Compound; Symmetry; System; Theory; Remark; Result
zinc tin selenide (Zn2SnSe4); I-4; N on the Se site; r2SCAN+rVV10 with HSE06 band edges; further charges may be stable; "(0/1−) thermodynamic transition level above the valence band edge 0.70 eV; (0/1−) thermodynamic transition level below the conduction band edge 1.07 eV"
nickel sulfide (NiS2); R-3m; -; r2SCAN+rVV10; -; closest Ni–S contact distance 2.24 Å